[r²SCAN] 2H-CuYO2: energy separation between the two highest valence bands = 0.00 eV
[r²SCAN+rVV10] aurous cyanide in P6mm: energy separation between the two highest valence bands = 1.78 eV
[r²SCAN] CaY2S4 in Cmcm: energy separation between the two highest valence bands = 0.13 eV
[r²SCAN+rVV10] C4H8N2O2S in P-1: energy separation between the two highest valence bands = 0.00 eV
[r²SCAN] Sr5ZrTi4O15 in R-3m: energy separation between the two highest valence bands = 0.01 eV
[r²SCAN] Sr6N3H2I in P-3m1: energy separation between the two highest valence bands = 0.00 eV
[r²SCAN] PbSnV2O8 in C2/m: energy separation between the two highest valence bands = 0.27 eV
[r²SCAN] CsNaCd3O4 in Cm: energy separation between the two highest valence bands = 0.02 eV
[r²SCAN] Y2SrF8 in P4/mmm: energy separation between the two highest valence bands = 0.19 eV
[r²SCAN+rVV10] Sr3CaSe4 in P4/mmm: energy separation between the two highest valence bands = 0.00 eV
[r²SCAN+rVV10] Rb2CdP2Se6 in P21/c: energy separation between the two highest valence bands = 0.04 eV
[r²SCAN+rVV10] C11H14ClN3O in P21: energy separation between the two highest valence bands = 0.00 eV
[r²SCAN] ZrBaGe2O7 in C2: energy separation between the two highest valence bands = 0.06 eV
[r²SCAN+rVV10] MoSeS in P-6m2: energy separation between the two highest valence bands = 0.38 eV
[r²SCAN] Pb3Cd3B4O12 in P63/m: energy separation between the two highest valence bands = 0.00 eV
[r²SCAN+rVV10] RbTmSnCl6 in P312: energy separation between the two highest valence bands = 1.45 eV
[r²SCAN] MnLaBaH6 in F-43m: energy separation between the two highest valence bands = 0.00 eV
[r²SCAN+rVV10] LuRbGeS3 in P21/m: energy separation between the two highest valence bands = 0.74 eV
[r²SCAN] AlLiB2O5 in C2/c: energy separation between the two highest valence bands = 0.00 eV
[r²SCAN] KTl2MgF5 in Immm: energy separation between the two highest valence bands = 0.07 eV
[r²SCAN+rVV10] Ba2TeS4 in P21/m: energy separation between the two highest valence bands = 0.00 eV
[r²SCAN+rVV10] Cd3HgTe4 in P-4m2: energy separation between the two highest valence bands = 0.00 eV
[r²SCAN+rVV10] CeTl2Br2Cl4 in C2/m: energy separation between the two highest valence bands = 0.16 eV
[r²SCAN+rVV10] TlSrTbBr6 in P-31c: energy separation between the two highest valence bands = 0.38 eV